DFT results

Q: What does r2SCAN meta-GGA give for monoclinic vanadium diphosphide (C2/m, #12)?
A: The volume is 13.6 Å³ per atom.

Task: estimate the DFT (PBEsol) result for trigonal AlSiP (P3m1, #156) (-4.5% biaxial strain in the (0001) plane).
Answer: volume 19.1 Å³ per atom

Task: estimate the DFT (PBEsol) result for wurtzite aluminium phosphide (P6₃mc, #186) (at 2 GPa).
Answer: volume 20.0 Å³ per atom

Task: estimate the SCAN result for tetragonal YNiHgGe₂ (I4̄m2, #119).
Answer: volume 18.3 Å³ per atom

Q: What does DFT (PBEsol) give for orthorhombic Ga₃NP₂ (Imm2, #44)?
A: The volume is 16.8 Å³ per atom.

Task: estimate the r2SCAN meta-GGA result for rhombohedral ordered Ga₀.₈₇₅Al₀.₁₂₅P (R3m, #160).
Answer: volume 20.3 Å³ per atom

Task: estimate the r²SCAN+D3(BJ) result for cubic KSrHgSb (F4̄3m, #216).
Answer: volume 32.3 Å³ per atom

Q: What does Stillinger-Weber (force field) give for rhombohedral ordered Hg₀.₂₅Zn₀.₇₅S (R3m, #160)?
A: The volume is 21.1 Å³ per atom.

Task: estimate the r2SCAN meta-GGA result for Cs4Cu4TeSe3 (Cm).
Answer: volume 38.2 Å³ per atom

Q: What does PET-OMat-S (machine-learned potential) give for rhombohedral SrLa₂SnO₆ (R3̄, #148)?
A: The volume is 16.2 Å³ per atom.

Task: estimate the r²SCAN+SOC result for orthorhombic Pt₃Zn₅ (Cmmm, #65).
Answer: volume 14.1 Å³ per atom

Q: What does PET-OMat-S (machine-learned potential) give for tetragonal Cu₂InBS₄ (I4̄, #82)?
A: The volume is 17.8 Å³ per atom.

Task: estimate the DFT (PBEsol) result for orthorhombic W₂RuPt (Pmmm, #47).
Answer: volume 14.8 Å³ per atom

Q: What does DFT (PBEsol) give for orthorhombic Na₃BaCa₂P₂Sb (Amm2, #38)?
A: The volume is 25.8 Å³ per atom.

Q: What does optB88-vdW give for orthorhombic YAgS₂ (Pmm2, #25)?
A: The volume is 21.0 Å³ per atom.

Task: estimate the r2SCAN meta-GGA result for tetragonal KNaS (P4/nmm, #129).
Answer: volume 28.0 Å³ per atom